Computed values

[r2SCAN + SOC] orthorhombic SiAsSe [Pnna], electron carriers: Seebeck coefficient at 300 K (doping 1e+18 per cm³) = -645 μV/K, Seebeck coefficient at 300 K (doping 1e+19 per cm³) = -447 μV/K, Seebeck coefficient at 300 K (doping 1e+20 per cm³) = -257 μV/K, Seebeck coefficient at 300 K (doping 1e+21 per cm³) = -82 μV/K
[HSE06 + SOC] tetragonal ordered Ge₀.₅Si₀.₅S₂ [I4̄], holes: Seebeck coefficient at 300 K (doping 1e+18 per cm³) = 672 μV/K, Seebeck coefficient at 300 K (doping 1e+19 per cm³) = 475 μV/K, Seebeck coefficient at 300 K (doping 1e+20 per cm³) = 285 μV/K, Seebeck coefficient at 300 K (doping 1e+21 per cm³) = 136 μV/K
[HSE06 + SOC] Li2VO2(PO4) [Pna21], holes (remark: The holes are so heavy that they may hop rather than move in bands, which the calculation assumes): Seebeck coefficient at 300 K (doping 1e+18 per cm³) = 753 μV/K, Seebeck coefficient at 300 K (doping 1e+19 per cm³) = 554 μV/K, Seebeck coefficient at 300 K (doping 1e+20 per cm³) = 357 μV/K, Seebeck coefficient at 300 K (doping 1e+21 per cm³) = 164 μV/K
[HSE06 + SOC] SrC₂-II [C2/c], electron carriers: Seebeck coefficient at 300 K (doping 1e+18 per cm³) = -425 μV/K, Seebeck coefficient at 300 K (doping 1e+19 per cm³) = -232 μV/K, Seebeck coefficient at 300 K (doping 1e+20 per cm³) = -79 μV/K
[r2SCAN + SOC] tetragonal Sr₅Bi₂O₂ [P4/mmm], electron carriers (remark: The undoped crystal's own electrons and holes change the coefficient by 10 μV/K or more up to 10¹⁸ per cm³ at 600 K and up to 10¹⁹ at 900 K, and the second set's often at heavier doping and lower temperature too. Those values hang on the gap, and on giving electrons and holes the same relaxation time. r2SCAN usually makes a gap too narrow. HSE06 gives these bands a gap of 0.63 eV): Seebeck coefficient at 300 K (doping 1e+18 per cm³) = -341 μV/K, Seebeck coefficient at 300 K (doping 1e+19 per cm³) = -161 μV/K, Seebeck coefficient at 300 K (doping 1e+20 per cm³) = -48 μV/K
[r2SCAN + SOC] orthorhombic BaSrZnAs₂ [Cmc2₁], holes (remark: The undoped crystal's own electrons and holes change the coefficient by 10 μV/K or more up to 10¹⁸ per cm³ at 900 K, and the second set's often at heavier doping and lower temperature too. Those values hang on the gap, and on giving electrons and holes the same relaxation time. r2SCAN usually makes a gap too narrow. HSE06 gives these bands a gap of 1.08 eV): Seebeck coefficient at 300 K (doping 1e+18 per cm³) = 398 μV/K, Seebeck coefficient at 300 K (doping 1e+19 per cm³) = 215 μV/K, Seebeck coefficient at 300 K (doping 1e+20 per cm³) = 96 μV/K, Seebeck coefficient at 300 K (doping 1e+21 per cm³) = 37 μV/K
[HSE06 + SOC] CaO [Pm-3m], electrons: Seebeck coefficient at 300 K (doping 1e+18 per cm³) = -522 μV/K, Seebeck coefficient at 300 K (doping 1e+19 per cm³) = -326 μV/K, Seebeck coefficient at 300 K (doping 1e+20 per cm³) = -145 μV/K, Seebeck coefficient at 300 K (doping 1e+21 per cm³) = -40 μV/K
[r2SCAN + SOC] tetragonal Hf₂FePdSb₂ [I4̄2d], holes (remark: The undoped crystal's own electrons and holes change the coefficient by 10 μV/K or more up to 10¹⁹ per cm³ at 900 K, and the second set's often at heavier doping and lower temperature too. Those values hang on the gap, and on giving electrons and holes the same relaxation time. HSE06 gives these bands a gap of 1.20 eV): Seebeck coefficient at 300 K (doping 1e+18 per cm³) = 709 μV/K, Seebeck coefficient at 300 K (doping 1e+19 per cm³) = 511 μV/K, Seebeck coefficient at 300 K (doping 1e+20 per cm³) = 314 μV/K, Seebeck coefficient at 300 K (doping 1e+21 per cm³) = 136 μV/K
[r2SCAN + SOC] tetragonal BaS₃ [P4̄2₁m], holes: Seebeck coefficient at 300 K (doping 1e+18 per cm³) = 585 μV/K, Seebeck coefficient at 300 K (doping 1e+19 per cm³) = 389 μV/K, Seebeck coefficient at 300 K (doping 1e+20 per cm³) = 210 μV/K, Seebeck coefficient at 300 K (doping 1e+21 per cm³) = 87 μV/K
[r2SCAN + SOC] monoclinic RuPS [P2₁/c], holes (remark: The undoped crystal's own electrons and holes change the coefficient by 10 μV/K or more up to 10¹⁸ per cm³ at 600 K and up to 10¹⁹ at 900 K, and the second set's often at heavier doping and lower temperature too. Those values hang on the gap, and on giving electrons and holes the same relaxation time. r2SCAN usually makes a gap too narrow. HSE06 gives these bands a gap of 1.23 eV): Seebeck coefficient at 300 K (doping 1e+18 per cm³) = 527 μV/K, Seebeck coefficient at 300 K (doping 1e+19 per cm³) = 331 μV/K, Seebeck coefficient at 300 K (doping 1e+20 per cm³) = 155 μV/K, Seebeck coefficient at 300 K (doping 1e+21 per cm³) = 74 μV/K
[HSE06 + SOC] monoclinic ordered GeTe₀.₅Se₀.₅ [Pm], electron carriers: Seebeck coefficient at 300 K (doping 1e+18 per cm³) = -306 μV/K, Seebeck coefficient at 300 K (doping 1e+19 per cm³) = -197 μV/K, Seebeck coefficient at 300 K (doping 1e+20 per cm³) = -75 μV/K
[r2SCAN + SOC] orthorhombic Ba₂GeS₄ [Pnma], holes: Seebeck coefficient at 300 K (doping 1e+18 per cm³) = 577 μV/K, Seebeck coefficient at 300 K (doping 1e+19 per cm³) = 382 μV/K, Seebeck coefficient at 300 K (doping 1e+20 per cm³) = 206 μV/K, Seebeck coefficient at 300 K (doping 1e+21 per cm³) = 82 μV/K
[r2SCAN + SOC] YScO2Se [P21/m], electrons: Seebeck coefficient at 300 K (doping 1e+18 per cm³) = -523 μV/K, Seebeck coefficient at 300 K (doping 1e+19 per cm³) = -326 μV/K, Seebeck coefficient at 300 K (doping 1e+20 per cm³) = -148 μV/K, Seebeck coefficient at 300 K (doping 1e+21 per cm³) = -42 μV/K
[HSE06 + SOC] tetragonal TiGeO₃ [I4/m], holes: Seebeck coefficient at 300 K (doping 1e+18 per cm³) = 513 μV/K, Seebeck coefficient at 300 K (doping 1e+19 per cm³) = 317 μV/K, Seebeck coefficient at 300 K (doping 1e+20 per cm³) = 144 μV/K, Seebeck coefficient at 300 K (doping 1e+21 per cm³) = 70 μV/K
[HSE06 + SOC] Ba2LaBiO6 [C2/m], holes: Seebeck coefficient at 300 K (doping 1e+18 per cm³) = 665 μV/K, Seebeck coefficient at 300 K (doping 1e+19 per cm³) = 468 μV/K, Seebeck coefficient at 300 K (doping 1e+20 per cm³) = 280 μV/K, Seebeck coefficient at 300 K (doping 1e+21 per cm³) = 119 μV/K
[r2SCAN + SOC] hexagonal Ba₂Zn₂Bi₂O [P6₃/mmc], electron carriers (remark: The undoped crystal's own electrons and holes change the coefficient by 10 μV/K or more up to 10¹⁸ per cm³ at 300 K, up to 10¹⁹ at 600 K and up to 10¹⁹ at 900 K, and the second set's often at heavier doping and lower temperature too. Those values hang on the gap, and on giving electrons and holes the same relaxation time. r2SCAN can close a real gap. HSE06 gives these bands a gap of 0.02 eV): Seebeck coefficient at 300 K (doping 1e+18 per cm³) = -148 μV/K, Seebeck coefficient at 300 K (doping 1e+19 per cm³) = -97 μV/K, Seebeck coefficient at 300 K (doping 1e+20 per cm³) = -76 μV/K
[r2SCAN + SOC] benitoite-type KMgP₃O₉, electron carriers: Seebeck coefficient at 300 K (doping 1e+18 per cm³) = -412 μV/K, Seebeck coefficient at 300 K (doping 1e+19 per cm³) = -219 μV/K, Seebeck coefficient at 300 K (doping 1e+20 per cm³) = -70 μV/K
[r2SCAN + SOC] CaGa2As2 [P63/mmc], electrons (remark: The undoped crystal's own electrons and holes change the coefficient by 10 μV/K or more up to 10¹⁹ per cm³ at 600 K and up to 10¹⁹ at 900 K, and the second set's often at heavier doping and lower temperature too. Those values hang on the gap, and on giving electrons and holes the same relaxation time. r2SCAN usually makes a gap too narrow. HSE06 gives these bands a gap of 0.47 eV): Seebeck coefficient at 300 K (doping 1e+18 per cm³) = -404 μV/K, Seebeck coefficient at 300 K (doping 1e+19 per cm³) = -216 μV/K, Seebeck coefficient at 300 K (doping 1e+20 per cm³) = -77 μV/K, Seebeck coefficient at 300 K (doping 1e+21 per cm³) = -48 μV/K
[r2SCAN + SOC] CsAlF4·2H2O [C2/c], holes (remark: The holes are so heavy that they may hop rather than move in bands, which the calculation assumes): Seebeck coefficient at 300 K (doping 1e+18 per cm³) = 766 μV/K, Seebeck coefficient at 300 K (doping 1e+19 per cm³) = 568 μV/K, Seebeck coefficient at 300 K (doping 1e+20 per cm³) = 370 μV/K, Seebeck coefficient at 300 K (doping 1e+21 per cm³) = 176 μV/K
[HSE06 + SOC] orthorhombic IrGa₂ [Cmcm], holes: Seebeck coefficient at 300 K (doping 1e+18 per cm³) = 1 μV/K, Seebeck coefficient at 300 K (doping 1e+19 per cm³) = 1 μV/K, Seebeck coefficient at 300 K (doping 1e+20 per cm³) = 1 μV/K, Seebeck coefficient at 300 K (doping 1e+21 per cm³) = 1 μV/K
[HSE06 + SOC] full-Heusler Ru₂TiSn, holes: Seebeck coefficient at 300 K (doping 1e+18 per cm³) = 408 μV/K, Seebeck coefficient at 300 K (doping 1e+19 per cm³) = 217 μV/K, Seebeck coefficient at 300 K (doping 1e+20 per cm³) = 68 μV/K
[r2SCAN + SOC] tetragonal Nb₂Rh₂GaSb [I4̄2d], holes (remark: The undoped crystal's own electrons and holes change the coefficient by 10 μV/K or more up to 10¹⁸ per cm³ at 600 K and up to 10¹⁹ at 900 K, and the second set's often at heavier doping and lower temperature too. Those values, of which some even have their sign reversed, hang on the gap, and on giving electrons and holes the same relaxation time. HSE06 gives these bands a gap of 0.91 eV): Seebeck coefficient at 300 K (doping 1e+18 per cm³) = 479 μV/K, Seebeck coefficient at 300 K (doping 1e+19 per cm³) = 284 μV/K, Seebeck coefficient at 300 K (doping 1e+20 per cm³) = 118 μV/K, Seebeck coefficient at 300 K (doping 1e+21 per cm³) = 56 μV/K
[r2SCAN + SOC] tetragonal Ag₂SnF₆ [P4₂/mnm], holes (remark: The holes are so heavy that they may hop rather than move in bands, which the calculation assumes): Seebeck coefficient at 300 K (doping 1e+18 per cm³) = 798 μV/K, Seebeck coefficient at 300 K (doping 1e+19 per cm³) = 599 μV/K, Seebeck coefficient at 300 K (doping 1e+20 per cm³) = 401 μV/K, Seebeck coefficient at 300 K (doping 1e+21 per cm³) = 201 μV/K
[HSE06 + SOC] tetragonal AgMg₂GaSe₄ [I4̄2m], electron carriers: Seebeck coefficient at 300 K (doping 1e+18 per cm³) = -274 μV/K, Seebeck coefficient at 300 K (doping 1e+19 per cm³) = -107 μV/K, Seebeck coefficient at 300 K (doping 1e+20 per cm³) = -28 μV/K
[r2SCAN + SOC] rhombohedral LiHF₂ [R3̄m], electron carriers: Seebeck coefficient at 300 K (doping 1e+18 per cm³) = -456 μV/K, Seebeck coefficient at 300 K (doping 1e+19 per cm³) = -262 μV/K, Seebeck coefficient at 300 K (doping 1e+20 per cm³) = -97 μV/K, Seebeck coefficient at 300 K (doping 1e+21 per cm³) = -23 μV/K
[HSE06 + SOC] tetragonal BiTaO₄ [I4₁/a], electron carriers: Seebeck coefficient at 300 K (doping 1e+18 per cm³) = -742 μV/K, Seebeck coefficient at 300 K (doping 1e+19 per cm³) = -544 μV/K, Seebeck coefficient at 300 K (doping 1e+20 per cm³) = -347 μV/K, Seebeck coefficient at 300 K (doping 1e+21 per cm³) = -159 μV/K
[r2SCAN + SOC] orthorhombic Ca₂GaAlO₅ [Ima2], holes: Seebeck coefficient at 300 K (doping 1e+18 per cm³) = 593 μV/K, Seebeck coefficient at 300 K (doping 1e+19 per cm³) = 394 μV/K, Seebeck coefficient at 300 K (doping 1e+20 per cm³) = 197 μV/K, Seebeck coefficient at 300 K (doping 1e+21 per cm³) = 40 μV/K
[HSE06 + SOC] hexagonal RbSr(CO₃)F [P6̄m2], electron carriers: Seebeck coefficient at 300 K (doping 1e+18 per cm³) = -420 μV/K, Seebeck coefficient at 300 K (doping 1e+19 per cm³) = -228 μV/K, Seebeck coefficient at 300 K (doping 1e+20 per cm³) = -77 μV/K
[HSE06 + SOC] rhombohedral ScNb₃(PO₄)₆ [R3], holes (remark: The holes are so heavy that they may hop rather than move in bands, which the calculation assumes): Seebeck coefficient at 300 K (doping 1e+18 per cm³) = 766 μV/K, Seebeck coefficient at 300 K (doping 1e+19 per cm³) = 568 μV/K, Seebeck coefficient at 300 K (doping 1e+20 per cm³) = 369 μV/K, Seebeck coefficient at 300 K (doping 1e+21 per cm³) = 167 μV/K
[HSE06 + SOC] LiSrTa2O6(OH) [Ama2], holes: Seebeck coefficient at 300 K (doping 1e+18 per cm³) = 639 μV/K, Seebeck coefficient at 300 K (doping 1e+19 per cm³) = 441 μV/K, Seebeck coefficient at 300 K (doping 1e+20 per cm³) = 251 μV/K, Seebeck coefficient at 300 K (doping 1e+21 per cm³) = 106 μV/K
[HSE06 + SOC] tetragonal ordered MgSe₀.₅S₀.₅ [P4̄m2], holes: Seebeck coefficient at 300 K (doping 1e+18 per cm³) = 588 μV/K, Seebeck coefficient at 300 K (doping 1e+19 per cm³) = 395 μV/K, Seebeck coefficient at 300 K (doping 1e+20 per cm³) = 236 μV/K, Seebeck coefficient at 300 K (doping 1e+21 per cm³) = 129 μV/K
[HSE06 + SOC] Cd2Sn2Sb3P [C2], holes: Seebeck coefficient at 300 K (doping 1e+18 per cm³) = 359 μV/K, Seebeck coefficient at 300 K (doping 1e+19 per cm³) = 190 μV/K, Seebeck coefficient at 300 K (doping 1e+20 per cm³) = 80 μV/K, Seebeck coefficient at 300 K (doping 1e+21 per cm³) = 28 μV/K